Mg2MnO2(BO3) (Pbam): calculated and measured properties

Density: calculated: r2SCAN+U 3.78 g/cm³ | experiment: 3.8 g/cm³ (fredrikssonite, calculated from X-ray cell)